DFT results

Calculations on CaAl2Si2 (space group P-3m1, trigonal) with GGA-PBEsol yield a net magnetic moment μ of 0.00 μ_B/atom.
With r²SCAN+rVV10, we obtain for ZnWN2 (space group P63/mmc, hexagonal) a net magnetic moment μ of 0.00 μ_B/atom.
With r²SCAN+rVV10, we obtain for KLiAu2I4 (space group I222, orthorhombic) a net magnetic moment μ of 0.00 μ_B/atom.
Calculations on Cs2Bi2ZnS5 (space group Pnma, orthorhombic) with r²SCAN+rVV10 yield a net magnetic moment μ of 0.00 μ_B/atom.
With HSE06+D3, we obtain for antimony(III) iodide (space group R-3, rhombohedral) a net magnetic moment μ of 0.00 μ_B/atom.
With r²SCAN, we obtain for Sr4IrPt3P4 (space group R3, rhombohedral) a net magnetic moment μ of 0.00 μ_B/atom.
With HSE, we obtain for Th2AsON (space group P3m1, trigonal) a net magnetic moment μ of 0.00 μ_B/atom.
With r²SCAN+rVV10, we obtain for Sc2O3 (space group R-3c) a net magnetic moment μ of 0.00 μ_B/atom.
Calculations on Li2SnTeO6 (space group R3) with HSE yield a net magnetic moment μ of 0.00 μ_B/atom.
Calculations on SrPb(BO3)2 (space group R-3) with r²SCAN yield a net magnetic moment μ of 0.00 μ_B/atom.
With r²SCAN+rVV10, we obtain for RbTlIn3Br5 (space group P1) a net magnetic moment μ of 0.00 μ_B/atom.
Calculations on RuSn2 (space group I4/mcm, tetragonal) with r²SCAN+rVV10 yield a net magnetic moment μ of 0.00 μ_B/atom.
With r²SCAN, we obtain for Li2InSbS4 (space group P2/c, monoclinic) a net magnetic moment μ of 0.00 μ_B/atom.
With vdW-DF-cx, we obtain for K4H3(OH) (space group Cm, monoclinic) a net magnetic moment μ of 0.00 μ_B/atom.
With r²SCAN, we obtain for CaSc2Te2Br4 (space group C2/m, monoclinic) a net magnetic moment μ of 0.00 μ_B/atom.
Calculations on P4N4Cl8 (space group I-42m) with r²SCAN+D4 yield a net magnetic moment μ of 0.00 μ_B/atom.
Calculations on FePdH2 (space group P-4m2, tetragonal) with r²SCAN yield a net magnetic moment μ of 0.00 μ_B/atom.
With r²SCAN+rVV10, we obtain for cesium dibromoiodate(I) (space group Pnma, orthorhombic) a net magnetic moment μ of 0.00 μ_B/atom.
With r²SCAN, we obtain for BeGa2O4 (space group P-3m1, trigonal) a net magnetic moment μ of 0.00 μ_B/atom.
Calculations on Rb3AsSe4 (space group R3c, rhombohedral) with GGA-PBEsol yield a net magnetic moment μ of 0.00 μ_B/atom.
Calculations on SrBe2As2 (space group P-3m1, trigonal) with r²SCAN+rVV10 yield a net magnetic moment μ of 0.00 μ_B/atom.
Calculations on KNi2As2 (space group I4/mmm, tetragonal) with GGA-PBEsol yield a net magnetic moment μ of 0.00 μ_B/atom.
Calculations on PtGa6Si2O9 (space group Fm-3m) with r²SCAN yield a net magnetic moment μ of 0.00 μ_B/atom.
Calculations on CsH2F3 (space group C2, monoclinic) with r²SCAN yield a net magnetic moment μ of 0.00 μ_B/atom.
With r²SCAN, we obtain for LaMgSn2 (space group P4/mmm) a net magnetic moment μ of 0.00 μ_B/atom.
With r²SCAN, we obtain for CsIClF (space group P4mm, tetragonal) a net magnetic moment μ of 0.00 μ_B/atom.
With r²SCAN, we obtain for LaAgCdAs2 (space group P3m1, trigonal) a net magnetic moment μ of 0.00 μ_B/atom.
With r²SCAN, we obtain for CaPd2H2 (space group Immm, orthorhombic) a net magnetic moment μ of 0.00 μ_B/atom.
Calculations on C15 Laves phase BaRh2 with r²SCAN+rVV10 yield a net magnetic moment μ of 0.17 μ_B/atom.
Calculations on CsCu2Cl3 (space group Cmcm) with r²SCAN+rVV10 yield a net magnetic moment μ of 0.00 μ_B/atom.
With vdW-DF3-opt2, we obtain for GeAsTe (space group R-3m, rhombohedral) a net magnetic moment μ of 0.00 μ_B/atom.
With HSE, we obtain for BaCu2Se2 (space group Pnma, orthorhombic) a net magnetic moment μ of 0.00 μ_B/atom.